Relaxed structures from a DFT study of these cases:
- an As vacancy with added 2 H near the interface of Al2O3 on cation-terminated In0.5Ga0.5As(001)
- an As vacancy near the interface of Al2O3 on cation-terminated In0.5Ga0.5As(001)

They can include metastable forms and reference structures, such as a clean host or a free molecule. Learned potentials proposed many of the starting structures, and made any amorphous part.

A periodic cell (Al58As47Ga28H4In28O98, charge -1), relaxed in HSE06:
263
Lattice="11.849 0 0 0 11.7451 0 0.4268 0.5867 31.418" pbc="T T T"
In 6.507 5.638 0.027
In 0.494 0.116 0.064
Ga 9.089 3.142 0.081
O 7.859 10.579 0.12
Ga 2.66 3.325 0.246
In 11.43 6.604 0.272
In 6.147 0.06 0.463
Ga 2.92 9.179 0.832
Ga 8.968 9.271 0.834
As 4.389 4.752 1.532
As 7.647 1.824 1.658
As 10.256 4.718 1.661
As 1.674 1.689 1.837
As 1.543 7.495 1.825
As 7.522 7.476 1.755
As 10.548 10.787 1.868
As 4.428 10.639 2.007
In 0.047 3.242 3.142
In 5.934 3.285 3.091
Ga 9.029 0.384 3.224
Ga 3.105 6.114 3.195
Ga 8.889 6.094 3.251
In 6.002 8.984 3.301
In 0.084 9.142 3.319
Ga 3.013 0.367 3.402
As 1.681 4.68 4.642
As 7.632 10.574 4.633
As 4.467 1.826 4.725
As 10.308 1.86 4.725
As 7.518 4.657 4.703
As 4.335 7.62 4.747
As 10.302 7.604 4.679
As 1.678 10.576 4.8
In 0.096 6.175 6.142
Ga 8.962 9.111 6.143
In 6.041 0.283 6.155
In 11.891 0.343 6.184
Ga 3.039 3.261 6.163
Ga 8.919 3.258 6.204
In 5.976 6.165 6.189
Ga 3.022 9.115 6.25
As 1.661 1.812 7.627
As 10.327 4.726 7.624
As 7.579 7.668 7.62
As 4.413 10.605 7.649
As 10.303 10.588 7.63
As 7.576 1.775 7.673
As 4.382 4.71 7.66
As 1.631 7.654 7.681
Ga 3.027 0.348 9.096
Ga 8.959 0.308 9.13
In 11.907 3.259 9.125
Ga 3.013 6.173 9.122
Ga 8.964 6.204 9.084
In 5.988 9.122 9.12
In 5.973 3.251 9.154
In 11.884 9.154 9.15
As 4.366 1.787 10.614
As 10.337 1.777 10.599
As 1.642 4.728 10.6
As 7.605 4.75 10.564
As 4.388 7.636 10.562
As 10.317 7.63 10.594
As 7.574 10.595 10.58
As 1.607 10.703 10.57
Ga 2.974 9.16 11.916
Ga 8.984 3.287 12.041
Ga 8.924 9.1 12.031
In 6.021 0.354 12.069
Ga 2.974 3.248 12.092
In 6.011 6.198 12.067
In 11.928 6.194 12.114
In 11.939 0.424 12.198
As 4.338 10.579 13.372
As 7.612 1.864 13.509
As 4.411 4.691 13.486
As 1.65 7.792 13.461
As 10.287 10.564 13.473
As 10.35 4.697 13.584
As 7.575 7.67 13.556
As 1.581 1.993 13.745
Ga 3.099 6.299 14.792
Ga 2.988 12.008 14.846
Ga 8.963 0.322 14.912
In 5.923 9.206 14.917
In 5.946 3.23 15.042
Ga 8.976 6.167 15.024
In 11.73 9.034 15.026
In 11.77 3.472 15.487
H 2.006 5.592 15.694
As 4.554 1.411 16.331
As 1.611 10.541 16.286
As 7.45 10.767 16.321
As 4.52 7.542 16.35
As 7.677 4.54 16.509
As 10.373 1.505 16.574
As 10.387 7.431 16.622
H 2.735 4.253 17.273
Ga 2.842 8.803 17.54
Ga 8.764 9.073 17.455
In 0.811 5.453 17.57
Ga 3.224 2.807 17.727
In 6.422 6.408 17.781
Ga 8.873 2.767 18.034
In 0.505 0.363 18.055
O 1.477 7.525 18.099
In 6.11 12.08 18.318
O 7.391 8.123 18.377
O 1.682 2.046 18.572
O 7.843 1.461 18.965
O 4.52 3.184 19.024
H 9.599 3.701 19.045
O 3.143 9.809 18.986
O 8.789 10.106 19.104
O 3.542 5.912 19.474
O 4.37 0.623 19.62
O 0.82 4.587 19.63
Al 0.902 8.141 19.622
Al 7.29 9.251 19.749
O 5.876 10.279 19.723
Al 4.721 4.724 19.803
O 6.19 5.746 19.793
O 11.363 9.178 19.808
Al 1.233 2.914 20.035
O 11.699 11.646 19.968
Al 10.203 10.588 20.111
Al 4.122 10.676 20.098
Al 4.443 2.142 20.615
O 11.819 6.977 20.629
Al 8.058 1.426 20.774
O 11.551 2.457 20.794
O 2.245 8.18 20.821
Al 3.196 6.734 20.92
O 6.324 2.123 20.966
O 9.633 0.475 21.1
O 2.672 2.886 21.072
Al 0.53 5.443 21.132
O 7.246 8.164 21.195
Al 6.268 6.656 21.339
O 4.84 3.967 21.419
Al 10.94 8.354 21.434
O 8.617 3.057 21.506
O 9.57 9.59 21.484
Al 11.491 0.783 21.593
O 3.236 10.533 21.744
Al 10.356 3.23 21.903
Al 6.759 3.638 21.933
O 2.189 5.584 21.897
O 4.616 6.902 21.952
O 7.421 11.885 21.963
O 11.015 4.872 22.142
O 4.355 1.1 22.211
Al 2.174 9.173 22.309
O 1.305 0.878 22.376
Al 3.135 4.045 22.413
O 6.997 5.4 22.362
O 9.864 7.373 22.497
Al 8.467 8.55 22.535
O 0.363 9.048 22.506
Al 6.045 1.04 22.63
Al 9.05 11.438 22.795
Al 2.904 11.989 22.834
O 10.924 11.426 23.02
O 11.073 2.32 23.243
O 6.582 2.66 23.386
Al 10.348 5.969 23.42
O 2.884 8.059 23.54
O 1.666 3.72 23.592
O 4.192 4.751 23.683
O 8.573 9.942 23.711
Al 1.102 2.029 23.763
Al 3.841 6.547 23.755
Al 11.887 10.231 23.804
O 7.597 7.672 23.867
O 8.916 1.126 23.951
Al 7.375 5.953 24.024
O 1.869 10.336 24.002
O 9.026 5.152 24.227
O 2.838 1.247 24.355
O 11.784 6.326 24.405
O 6.242 12.175 24.403
Al 7.415 1.733 24.596
Al 1.228 5.08 24.7
O 5.266 6.793 24.751
Al 10.369 1.675 24.889
Al 2.443 8.951 25.003
Al 8.197 8.925 25.125
O 12.141 1.447 25.22
Al 5.079 4.704 25.23
O 6.852 4.799 25.244
O 2.658 5.932 25.228
O 11.077 9.556 25.216
O 6.385 9.54 25.428
O 9.503 7.573 25.56
Al 8.585 4.13 25.712
Al 11.433 7.757 25.665
O 10.283 3.351 25.785
Al 3.733 1.48 25.869
Al 5.422 8.146 25.889
Al 6.125 11.224 25.887
O 4.646 3.062 25.957
O 7.885 2.509 26.051
O 1.287 8.306 26.142
O 3.751 8.77 26.149
O 9.798 0.502 26.292
O 1.068 4.308 26.295
O 4.629 11.844 26.559
O 8.636 9.705 26.7
Al 10.332 10.504 26.678
Al 0.781 1.057 26.828
O 4.558 5.381 26.904
Al 2.647 5.121 26.993
O 11.179 6.581 27.038
O 12.138 11.184 27.049
O 2.433 1.503 27.116
Al 11.461 3.67 27.084
Al 9.414 6.659 27.056
O 6.609 7.474 27.081
O 8.762 5.05 27.248
O 6.993 12.059 27.235
Al 8.506 1.292 27.376
Al 2.63 8.12 27.534
Al 4.875 3.689 27.716
O 11.594 2.076 27.869
O 1.954 6.479 27.952
Al 7.672 8.842 28.034
Al 5.625 6.344 28.116
O 3.123 3.833 28.195
O 10.864 9.464 28.205
Al 12.15 6.223 28.433
O 4.2 7.601 28.35
Al 5.445 12.161 28.356
O 4.936 2.133 28.478
O 8.801 2.689 28.525
O 6.29 4.632 28.458
O 8.9 7.468 28.471
O 6.115 9.706 28.462
O 2 9.547 28.647
Al 0.402 10.428 28.601
Al 3.105 1.983 28.747
Al 8.027 4.237 28.712
O 11.788 4.511 28.673
O 9.262 12.084 28.852
O 3.744 11.928 29.14
Al 10.616 1.403 29.229
Al 5.213 8.571 29.411
Al 10.03 8.487 29.451
O 8.487 9.52 29.505
O 11.483 7.199 29.673
Al 3.056 10.491 29.732
O 11.796 11.777 29.713
O 6.166 7.103 29.753
Al 8.078 11.169 29.772
O 6.529 12.052 29.84
O 1.744 2.148 29.914
Al 0.656 3.548 30.012
O 8.318 4.761 30.435
O 10.904 2.693 30.553
O 4.19 9.384 30.562
H 4.138 3.273 30.695
O 1.494 4.661 31.066
O 10.456 8.791 31.184
O 2.162 10.792 31.215

A periodic cell (Al58As47Ga28H4In28O98, net moment 1 μB), relaxed in HSE06:
263
Lattice="11.849 0 0 0 11.7451 0 0.4268 0.5867 31.418" pbc="T T T"
In 6.503 5.647 0.031
In 0.503 0.11 0.081
Ga 9.082 3.142 0.083
O 7.863 10.584 0.139
Ga 2.673 3.319 0.252
In 11.421 6.606 0.278
In 6.139 0.054 0.48
Ga 2.917 9.164 0.833
Ga 8.966 9.269 0.85
As 4.397 4.736 1.53
As 7.65 1.814 1.658
As 10.257 4.707 1.657
As 1.689 1.675 1.837
As 1.544 7.475 1.821
As 7.527 7.463 1.757
As 10.557 10.774 1.874
As 4.426 10.616 2.01
In 0.043 3.217 3.125
In 5.933 3.261 3.089
Ga 9.029 0.365 3.218
Ga 3.101 6.085 3.186
Ga 8.887 6.069 3.247
In 5.997 8.956 3.295
In 0.083 9.114 3.317
Ga 3.011 0.338 3.402
As 1.681 4.639 4.625
As 7.637 10.538 4.615
As 4.47 1.791 4.719
As 10.314 1.832 4.714
As 7.521 4.626 4.698
As 4.336 7.583 4.734
As 10.303 7.57 4.672
As 1.68 10.542 4.797
In 6.041 0.233 6.132
Ga 3.032 3.216 6.146
In 0.092 6.123 6.119
Ga 8.954 9.069 6.128
In 11.886 0.305 6.168
Ga 8.922 3.219 6.188
In 5.972 6.126 6.176
Ga 3.022 9.069 6.232
As 7.583 1.719 7.642
As 1.66 1.764 7.618
As 4.377 4.661 7.637
As 10.326 4.681 7.613
As 7.572 7.625 7.612
As 4.424 10.547 7.63
As 10.303 10.539 7.608
As 1.641 7.587 7.65
Ga 3.032 0.281 9.062
Ga 8.956 0.252 9.098
In 5.972 3.188 9.099
In 11.906 3.213 9.106
Ga 3.013 6.113 9.102
Ga 8.95 6.148 9.064
In 5.97 9.056 9.118
In 11.878 9.072 9.092
As 7.569 4.688 10.531
As 1.638 10.573 10.506
As 4.379 1.727 10.572
As 10.324 1.724 10.569
As 1.646 4.677 10.589
As 4.386 7.549 10.573
As 10.321 7.566 10.562
As 7.569 10.537 10.558
Ga 2.941 9.028 11.933
In 6.013 0.294 12.034
In 11.962 0.297 12.048
Ga 3.018 3.202 12.039
Ga 8.94 3.229 11.986
Ga 8.919 9.026 11.979
In 5.973 6.086 12.086
In 11.923 6.138 12.095
As 4.35 10.477 13.33
As 10.299 10.518 13.379
As 7.577 1.82 13.496
As 10.317 4.619 13.51
As 7.611 7.556 13.514
As 1.627 7.664 13.546
As 1.645 1.812 13.569
As 4.344 4.633 13.568
In 5.92 9.058 14.825
Ga 3.02 11.911 14.79
Ga 8.985 12.011 14.802
Ga 9.033 6.111 15.017
In 11.68 8.993 14.956
In 5.968 3.238 15.058
In 11.797 3.166 15.114
Ga 2.871 6.045 15.058
As 7.573 10.571 16.139
As 1.531 10.604 16.24
As 4.667 1.271 16.302
H 0.67 4.131 16.378
As 4.48 7.528 16.356
As 10.306 1.484 16.484
As 7.677 4.571 16.537
As 10.435 7.39 16.64
Ga 2.993 9.096 17.438
H 0.74 7.716 17.488
Ga 8.828 9.015 17.476
In 2.077 5.192 17.825
In 6.424 6.475 17.781
In 0.363 0.419 18.02
Ga 8.915 2.824 17.989
O 1.493 7.798 18.112
In 6.483 11.925 18.067
Ga 3.478 1.891 18.212
O 7.388 8.182 18.416
O 1.67 1.987 18.653
O 7.902 1.49 18.94
H 9.706 3.679 19.015
O 3.24 9.935 18.973
O 4.426 3.255 19.053
O 8.778 10.178 19.074
O 3.49 5.95 19.515
O 4.119 0.807 19.649
O 0.93 4.567 19.717
Al 0.907 8.25 19.717
O 5.927 10.496 19.689
Al 4.722 4.763 19.835
O 6.149 5.816 19.795
O 11.32 9.201 19.812
Al 7.288 9.338 19.764
O 11.687 11.656 19.964
Al 1.255 2.897 20.12
Al 10.178 10.629 20.121
Al 4.142 10.829 20.109
O 11.876 7.027 20.666
Al 8.06 1.453 20.762
Al 4.468 2.248 20.75
O 11.544 2.464 20.817
O 2.3 8.268 20.813
O 6.337 2.169 20.958
Al 3.193 6.793 20.995
O 9.628 0.5 21.099
O 2.69 2.903 21.176
Al 0.543 5.467 21.154
O 7.203 8.245 21.202
O 4.853 4.017 21.448
Al 6.274 6.704 21.355
O 8.628 3.084 21.503
Al 10.918 8.383 21.45
O 9.538 9.612 21.472
Al 11.488 0.793 21.595
O 3.259 10.596 21.744
Al 10.364 3.257 21.925
Al 6.815 3.665 21.95
O 2.197 5.644 21.952
O 4.629 6.93 21.969
O 7.429 11.909 21.957
O 11.011 4.907 22.143
O 4.404 1.103 22.231
Al 2.194 9.243 22.334
O 1.302 0.905 22.384
O 7.019 5.437 22.356
Al 3.107 4.097 22.484
O 9.848 7.401 22.494
Al 8.448 8.59 22.544
O 0.371 9.098 22.482
Al 6.082 1.05 22.671
Al 9.048 11.472 22.811
Al 2.913 12.041 22.847
O 10.92 11.445 23.009
O 11.074 2.357 23.27
O 6.608 2.679 23.393
Al 10.342 6.002 23.427
O 2.89 8.097 23.54
O 1.643 3.764 23.621
O 4.194 4.78 23.718
O 8.573 9.972 23.718
Al 1.089 2.062 23.778
Al 3.825 6.576 23.818
Al 11.887 10.261 23.806
O 7.593 7.7 23.864
O 8.925 1.157 23.958
Al 7.376 5.983 24.035
O 1.876 10.365 23.992
O 9.027 5.176 24.23
O 2.846 1.297 24.354
O 11.776 6.366 24.408
O 6.271 12.194 24.419
Al 7.43 1.761 24.626
Al 1.208 5.124 24.732
O 5.271 6.827 24.769
Al 10.37 1.706 24.918
Al 2.443 8.982 25.013
Al 8.195 8.951 25.136
O 12.144 1.453 25.229
O 6.86 4.82 25.246
O 2.644 5.978 25.238
O 11.076 9.584 25.212
Al 5.094 4.713 25.254
O 6.389 9.562 25.432
O 9.499 7.598 25.564
Al 8.597 4.16 25.727
Al 11.428 7.79 25.679
O 10.295 3.383 25.8
Al 3.739 1.502 25.884
Al 5.423 8.177 25.915
Al 6.136 11.242 25.907
O 4.664 3.073 25.968
O 7.899 2.542 26.067
O 1.283 8.337 26.144
O 3.75 8.8 26.152
O 9.796 0.529 26.304
O 1.071 4.336 26.317
O 4.632 11.86 26.556
O 8.638 9.733 26.704
Al 10.332 10.531 26.69
Al 0.786 1.072 26.841
O 4.556 5.394 26.907
Al 2.651 5.141 27.017
O 11.179 6.602 27.042
O 2.437 1.521 27.122
Al 11.466 3.689 27.109
Al 9.414 6.685 27.065
O 6.623 7.491 27.083
O 12.139 11.199 27.053
O 6.998 12.088 27.246
O 8.761 5.079 27.258
Al 8.51 1.319 27.403
Al 2.633 8.141 27.541
Al 4.878 3.702 27.734
O 11.596 2.089 27.877
O 1.955 6.503 27.96
Al 7.676 8.867 28.041
Al 5.633 6.362 28.119
O 3.128 3.848 28.206
O 10.865 9.477 28.203
O 4.211 7.617 28.335
Al 12.15 6.242 28.441
O 6.108 9.724 28.445
Al 5.451 12.171 28.373
O 4.938 2.143 28.485
O 8.783 2.717 28.535
O 6.288 4.652 28.461
O 8.9 7.493 28.478
O 2.007 9.559 28.646
Al 0.41 10.432 28.603
Al 8.023 4.262 28.724
O 11.792 4.529 28.691
Al 3.108 1.993 28.763
O 9.273 12.11 28.869
O 3.748 11.938 29.145
Al 10.648 1.399 29.25
Al 5.218 8.586 29.408
Al 10.031 8.505 29.459
O 8.489 9.547 29.506
O 11.484 7.22 29.676
Al 3.06 10.5 29.739
O 11.812 11.776 29.719
O 6.17 7.121 29.753
Al 8.094 11.194 29.795
O 1.738 2.152 29.914
O 6.536 12.058 29.851
Al 0.659 3.557 30.031
O 8.315 4.778 30.444
O 10.909 2.697 30.559
O 4.194 9.389 30.559
H 4.134 3.252 30.691
O 1.507 4.662 31.081
O 10.452 8.797 31.19
O 2.162 10.784 31.22
